Simulation summary

Crystal, Functional, ΔE vs. initial structure [eV]
"Si: the Si(001) surface with 1 B, 4 P and 1 H added, structure 906b3e", PBEsol, -2.43
"HfO2: monoclinic HfO2 with 1 O and 2 Ta added, and 2 Hf removed, in charge state +1, structure d567ca", r²SCAN, -0.07